DFT results

| compound | symmetry | theory | remark | result |
|---|---|---|---|---|
| Ga5N2PAs2 | R3m | r2SCAN meta-GGA | - | heat of formation -0.24 eV/atom |
| Tl2BaSe2O8 | R-3m, no. 166 | r2SCAN meta-GGA | - | atomic volume 17.0 Å³/atom |
| intermetallic TbPdAl5 | P4/mmm, no. 123 | LDA (VWN) | - | DOS within ~0.2 eV of E_F 1.550 states/eV per atom; spin polarization near the Fermi level -82.64 %; largest local spin magnetic moment μ_spin 5.871 μ_B |
| bismuth niobium oxide (Bi3NbO7) | C2221, no. 20 | DFT-LDA | doubtful: it includes the strain energy of another functional's geometry | heat of formation -2.12 eV/atom |